First-principles data

An O atom (bonded to 1 In, 1 Ga and 2 Zn; to 2 In, 1 Ga and 1 Zn without the defect; 2.98 Å from the defect) at interstitial H (charge -1; as H on metal; nearest metals Zn at 1.6 Å, In at 2.0 Å, Zn at 2.5 Å, Zn at 2.5 Å and Ga at 3.0 Å) in a-InGaZnO4 was studied in r2SCAN meta-GGA (remark: not checked against measurements; a learned potential made the glass; usually not the lowest form at this charge; without the cell's charged background, about 0.2 eV higher per unit of positive charge; with the core hole its sign may differ), where its initial-state ΔBE(O 1s) vs. the O mean in the defect-free film equals -0.12 eV and its initial-state O 1s core-level shift (CLS) from the same atom's binding energy in the pristine structure equals -0.25 eV.

An O atom (bonded to 2 Ga and 1 Zn; 2.95 Å from the defect) at an O vacancy holding one H (charge +1; as H on metal; the missing O was bonded to 1 In, 1 Ga and 1 Zn; nearest metals Ga at 2.0 Å, Zn at 2.3 Å, In at 2.7 Å, Zn at 3.3 Å and Zn at 3.5 Å) in amorphous multicomponent oxide with In, Ga and Zn cations in a mole ratio of 1:3:6 was studied in r2SCAN meta-GGA (remark: not checked against measurements; a learned potential made the glass; includes a lasting rearrangement of the glass; without the cell's charged background, about 0.2 eV higher per unit of positive charge; with the core hole its sign may differ), where its initial-state ΔBE(O 1s) vs. the O mean in the defect-free film equals 0.01 eV and its initial-state O 1s core-level shift (CLS) from the same atom's binding energy in the pristine structure equals -0.06 eV.

An O atom (neighbours In at 2.08 Å (which has 5 O), In at 2.10 Å (6 O), In at 2.24 Å (6 O); 2.49 Å from the defect) at an O vacancy (charge 0; the missing O was bonded to 4 In; nearest metals In at 1.9 Å, In at 2.1 Å, In at 2.2 Å, In at 2.6 Å and In at 3.6 Å) in amorphous In-Ga oxide (In:Ga = 2:1) was studied in r2SCAN meta-GGA (remark: not checked against measurements; a learned potential made the glass; it may ionize in a larger cell; with the core hole its sign may differ), where its initial-state ΔBE(O 1s) vs. the O mean in the defect-free film equals 0.09 eV and its initial-state O 1s core-level shift (CLS) from the same atom's binding energy in the pristine structure equals 0.34 eV.

Within r2SCAN meta-GGA, an O atom (bonded to 4 In; 2.88 Å from the defect) at an O vacancy (charge 0; the missing O was bonded to 3 In; nearest metals In at 1.8 Å, In at 2.2 Å, In at 2.3 Å, In at 2.8 Å and Ga at 3.8 Å) in In-Ga-O in the amorphous phase (In:Ga at. ratio 3:1) (remark: not checked against measurements; a learned potential made the glass; with the core hole its sign may differ) is found to have an initial-state ΔBE(O 1s) vs. the O mean in the defect-free film of 0.37 eV and an initial-state O 1s core-level shift (CLS) from the same atom's binding energy in the pristine structure of 0.00 eV.

Within r2SCAN meta-GGA, an O atom (bonded to 3 In; 2.52 Å from the defect) at interstitial H (charge -1; as a hydroxyl; nearest metals In at 2.2 Å, In at 2.4 Å, In at 2.5 Å, In at 3.0 Å and In at 3.4 Å) in a-In2O3 (remark: not checked against measurements; a learned potential made the glass; it may ionize in a larger cell; metals trap two of the electrons, and in HSE06 such forms are almost never as stable as charge +1; without the cell's charged background, about 0.2 eV higher per unit of positive charge; with the core hole its sign may differ) is found to have an initial-state ΔBE(O 1s) vs. the O mean in the defect-free film of -0.79 eV and an initial-state O 1s core-level shift (CLS) from the same atom's binding energy in the pristine structure of -0.24 eV.

An O atom (bonded to 3 In and 1 Ga; 2.97 Å from the defect) at interstitial H (charge -1; as a hydroxyl; nearest metals Zn at 2.5 Å, Ga at 2.5 Å, In at 2.7 Å, In at 2.8 Å and Ga at 3.0 Å) in amorphous multicomponent oxide with In, Ga and Zn cations in a mole ratio of 3:2:1 was studied in r2SCAN meta-GGA (remark: not checked against measurements; a learned potential made the glass; metals trap two of the electrons, and in HSE06 such forms are almost never as stable as charge +1; without the cell's charged background, about 0.2 eV higher per unit of positive charge; with the core hole its sign may differ), where its initial-state ΔBE(O 1s) vs. the O mean in the defect-free film equals 0.18 eV and its initial-state O 1s core-level shift (CLS) from the same atom's binding energy in the pristine structure equals -0.24 eV.

An O atom (bonded to 1 In and 2 Zn; 2.18 Å from the defect) at an O vacancy (charge +2; the missing O was bonded to 1 In, 1 Ga and 2 Zn; nearest metals Zn at 1.9 Å, In at 2.4 Å, Zn at 2.8 Å, Ga at 2.8 Å and Ga at 3.6 Å) in amorphous In-Ga-Zn oxide (In:Ga:Zn = 2:1:1) was studied in r2SCAN meta-GGA (remark: not checked against measurements; a learned potential made the glass; includes a lasting rearrangement of the glass; without the cell's charged background, about 0.2 eV higher per unit of positive charge; with the core hole its sign may differ), where its initial-state ΔBE(O 1s) vs. the O mean in the defect-free film equals -0.17 eV and its initial-state O 1s core-level shift (CLS) from the same atom's binding energy in the pristine structure equals 0.19 eV.

An O atom (bonded to 1 In, 1 Ga and 1 Zn; 3.25 Å from the defect) at an O vacancy holding one H (charge +1; as H on metal; the missing O was bonded to 3 In and 1 Zn; nearest metals In at 2.1 Å, In at 2.3 Å, Zn at 2.3 Å, In at 2.4 Å and Zn at 3.2 Å) in amorphous multicomponent oxide with In, Ga and Zn cations in a mole ratio of 4:2:3 was studied in r2SCAN meta-GGA (remark: not checked against measurements; a learned potential made the glass; without the cell's charged background, about 0.2 eV higher per unit of positive charge; with the core hole its sign may differ), where its initial-state ΔBE(O 1s) vs. the O mean in the defect-free film equals -0.31 eV and its initial-state O 1s core-level shift (CLS) from the same atom's binding energy in the pristine structure equals 0.05 eV.

An O atom (bonded to 1 In and 2 Ga; 3.76 Å from the defect) at interstitial H (charge +1; as a hydroxyl; nearest metals Ga at 2.4 Å, In at 2.5 Å, Zn at 2.8 Å, Ga at 2.9 Å and In at 3.4 Å) in amorphous multicomponent oxide with In, Ga and Zn cations in a mole ratio of 2:2:1 was studied in r2SCAN meta-GGA (remark: not checked against measurements; a learned potential made the glass; without the cell's charged background, about 0.2 eV higher per unit of positive charge; with the core hole its sign may differ), where its initial-state ΔBE(O 1s) vs. the O mean in the defect-free film equals 0.67 eV and its initial-state O 1s core-level shift (CLS) from the same atom's binding energy in the pristine structure equals 0.33 eV.